DFT results

Calculations on the short-circuited Ru(0001)/Pca2_1-HfO2(111)/Ru(0001) heterostructure (6 cation planes thick, hcp Ru strained to fit the film, abrupt single-domain model, polarization counted from cubic fluorite, with 1/2 F added for each outermost cation at its top interface, polarized toward the top interface) with LDA on r²SCAN+rVV10 geometries (remark: not checked against measurements; includes any change in the interface's reconstruction) yield an energy change from the stoichiometric interface (relative to F2 at 0 K, uncorrected) of -3.71 eV per F added.
With r²SCAN+rVV10, we obtain for (0001)-oriented wurtzite Al0.67Sc0.33N between short-circuited titanium-terminated TiN(111) electrodes (8 cation planes thick, ordered alloy with zigzag chains of the rarer cation, rock-salt TiN strained to fit the film, single domain, with 1/3 F added for each outermost cation at its top interface, polarized away from the top interface) (remark: not checked against measurements; the electrode is strained by up to 5.6%; an interface reacted; includes any change in the interface's reconstruction) an energy change from the stoichiometric interface (relative to F2 at 0 K, uncorrected) of -3.75 eV per F added.